Simulation summary

According to PET-OMAD-S (machine-learned potential), trigonal ordered CdS$_{0.5}$Te$_{0.5}$ (P3m1) ((0001) in-plane biaxial strain of -0.75%) has a volume per atom of 29 A^3/atom.
According to AM05, hexagonal SnFe$_{3}$ (antiferromagnetic order between adjacent (0001) planes) has a density of states within about 0.2 eV of the Fermi energy of 0.992 states/eV per atom and a maximum local spin moment of 2.183 μB. When SnFe3 (D0_19, P63/mmc) is measured, the ordered moment is 2.27 μB (for Fe, 77 K).
At the DFT-PBEsol level, hexagonal Co$_{6}$MgP$_{4}$ (P$\bar{6}$m2) (+2% strain applied along the [0001] axis) shows a density of states within about 0.4 eV of the Fermi energy of 0.574 states/eV per atom, an energy relative to the unstrained structure of 3.093 meV atom⁻¹ and a longitudinal stress in uniaxial tension (+) or compression (−) of 4.406 GPa.
At the DFT-PBEsol level, In3GaAsSb3 (Pmm2) (-0.8% uniaxial strain along [010]) shows an energy relative to the unstrained structure of 0.400 meV atom⁻¹ and a longitudinal stress in uniaxial tension (+) or compression (−) of -0.513 GPa.
According to DFT-PBEsol, tetragonal ordered ZnS$_{0.5}$Se$_{0.5}$ (P$\bar{4}$m2) ((001) in-plane biaxial strain of -0.8%) has an energy relative to the unstrained structure of 0.794 meV atom⁻¹ and a mean in-plane stress σ$_{∥}$ (positive = tensile) of -0.694 GPa.
According to HSE06@PBE, orthorhombic Zn$_{2}$MgTe$_{3}$ (Pmm2) has a computed smallest direct gap of 2.153 eV.
At the MACE-MPA-0 (machine-learned potential) level, Pd3Cu3Sn2 (Pmm2) (remark: without LO-TO splitting) shows a highest phonon wavenumber at q = 0 (without LO–TO splitting) of 192 1/cm.
At the SevenNet-l3i5 (machine-learned potential) level, monoclinic ordered PtS$_{0.5}$Se$_{1.5}$ (P2$_{1}$/m) (remark: doubtful: it includes the strain energy of another functional's geometry) shows an E$_{form}$ of -0.4 eV atom⁻¹.
According to DFT-PBEsol, CoCuAl2 (P4/mmm) has a density of states within about 0.2 eV of the Fermi energy of 0.448 states/eV per atom, a Fermi-surface average of v$_{F}$ of 4.890 10⁵ m/s, a spin polarization near the Fermi level of 1.20 % and a maximum local spin moment of 0.351 μB.
At the SevenNet-0 (machine-learned potential) level, CuAu-ordered In$_{0.5}$Ga$_{0.5}$Sb shows an elastic stiffness c44 of 15.93 GPa, a Poisson's ratio (Hill) of 0.342, a hardness (Vickers, empirical estimate) of 1.968 GPa, a longitudinal wave velocity of the polycrystalline aggregate of 3.186 km/s, a polycrystalline shear wave velocity of 1.562 km/s and a Debye temperature from elastic constants of 162.4 K.
At the PBE+D3(BJ) level, tetragonal Hg$_{2}$CaSb$_{2}$ (I4/mmm) shows a volume per atom of 29 A^3/atom.
According to Tersoff (force field), trigonal ordered Ge$_{0.25}$Si$_{0.75}$ (P3m1) ((0001) in-plane biaxial strain of -2.4%) has a volume per atom of 20 A^3/atom.
According to PET-OMat-S (machine-learned potential), monoclinic ScYB$_{2}$N$_{4}$ (P2/m) has a wavenumber of the lowest-lying optical phonon at the Brillouin zone centre (negative if imaginary) of -554.0 1/cm.
At the DFT-PBE level, hexagonal ordered Ba$_{1.5}$Sr$_{0.5}$H$_{3}$NSe$_{6}$ (P$\bar{6}$) (at 2 gigapascals) shows a volume per atom of 23 A^3/atom.
At the DFT-PBEsol level, rhombohedral Fe$_{2}$BiAlO$_{6}$ (R3) shows a conduction-band effective mass of 1.65 m0.
According to DFT-PBE, cubic Laves phase Cr$_{2}$Nb ((111) in-plane biaxial strain of +2%) has a density of states within about 0.2 eV of the Fermi energy of 1.096 states/eV per atom, an energy relative to the unstrained structure of 9.563 meV atom⁻¹ and a mean in-plane stress σ$_{∥}$ (positive = tensile) of 5.760 GPa.